First-principles data

ordered Mg0.5Zn2.5Hf2 in P4/mmm / GGA-PBEsol / density of states within about 0.2 eV of the Fermi level: 0.450 states/eV per atom / shear modulus (Hill average): 40.94 GPa / Young's modulus (Hill average): 108.8 GPa / elastic constant C11: 131.6 GPa / elastic constant C12: 88.22 GPa / elastic constant C13: 96.82 GPa
Cu5 Mg1 in P6/mmm, neutral Cu vacancy (V_Cu) (12-fold site), calculated in a cell of 36 atoms / DFT-LDA / density of states within about 0.4 eV of the Fermi level: 0.324 states/eV per atom
(10-10)-oriented Al1 C1 Cr1 Ta1 surface in P6_3mc, 12.9 Å thin film / mBEEF / density of states within about 0.2 eV of the Fermi level: 0.434 states/eV per atom / spin polarisation near the Fermi level: 15.29 % / largest spin moment on one atom: 3.170 μB
Ga1 La1 Mg1 Pd2 in I-4m2, Zr on the La site (Zr_La), 1 out of 5 / SOGGA / density of states within about 0.4 eV of the Fermi level: 0.580 states/eV per atom
(11-20)-oriented Co4 Fe1 Ni3 surface in R3m, 6.1 Å thin film / MACE-MPA-0 (machine-learned potential) / surface energy: 2.50 J/m2
As1 Hf1 Mo1 in P-62m / r²SCAN / computed band gap: 0.00 eV
Cr5 K1 Se8 in C2/m, neutral Se vacancy (V_Se) (site 3 of 4), calculated in a cell of 28 atoms / HSE / computed widest gap near the Fermi level: 0.409 eV / computed gap between filled and empty levels: 0.298 eV / net spin moment of the cell: 32 μB / largest spin moment on one atom: 3.547 μB
S4 Se2 Ta1 W2, Sb on the Ta site (Sb_Ta) in a sheet, 1 out of 5 / WC (remark: doubtful) / work function: 5.13 eV
Hf3 O1 Zn1 in Cmcm / HSE / density of states within about 0.4 eV of the Fermi level: 0.409 states/eV per atom
(100)-oriented Au3 Sb2 Sn1 surface in I4/mmm, 8.0 Å thin film / GGA-PBEsol / work function: 4.59 eV
(10-10)-oriented rhombohedral nickel subselenide surface in R32, 10.3 Å thin film / r²SCAN / computed band gap: 0.00 eV
double perovskite Sr2CoNbO6 in Fm-3m, Rb on the Sr site (Rb_Sr), 1 out of 8 / r2SCAN+rVV10 (remark: doubtful: the cells may be in different spin or electronic states, so their differences needn't come from the stated change) / net spin moment of the cell: 17 μB
(001)-oriented Mn1 Ta2 surface in I4/mmm, 14.5 Å thin film / r2SCAN+rVV10 / density of states within about 0.2 eV of the Fermi level: 0.658 states/eV per atom
Rh2O3(II)-type aluminium oxide, Ge on the Al site (Ge_Al), 1 out of 16 / GGA-PBEsol (remark: doubtful: the cell isn't fully relaxed) / net spin moment of the cell: 1 μB / largest spin moment on one atom: 0.240 μB
Nb1 O4 V1 in Pmma, neutral vanadium interstitial, calculated in a cell of 24 atoms / LDA+U / density of states within about 0.4 eV of the Fermi level: 0.221 states/eV per atom / spin polarisation near the Fermi level: 9.29 % / net spin moment of the cell: 11.03 μB / largest spin moment on one atom: 2.684 μB
Bi1 F1 S1 in Pnma, 2D slab, 1 ML / HSE06+BSE / binding energy of the lowest direct exciton: 1.383 eV / energy of the lowest bright exciton: 2.120 eV